At the derived from VASP (r2SCAN) and from the RPA on formation and cohesion (on r2SCAN's orbitals) level, tetragonal KN3 [I4/mcm] shows an excess of the RPA's formation energy over the functional's of 0.18 eV per atom.